CuMgF₆ (space group R3̄) | HSE | largest sphere-integrated Cu moment magnitude: 0.60 μB | largest sphere-integrated F moment magnitude: 0.19 μB
KNa₂Ni₂O₄ (space group P2₁/c) | HSE | largest sphere-integrated Ni moment magnitude: 0.77 μB | largest sphere-integrated O moment magnitude: 0.10 μB
Na₂AgHgF₈ (space group P1̄) | HSE | largest sphere-integrated Hg moment magnitude: 0.35 μB | largest sphere-integrated F moment magnitude: 0.17 μB
Cs3Na2LaCl9 (space group P-3m1) | HSE | largest sphere-integrated Cl moment magnitude: 0.29 μB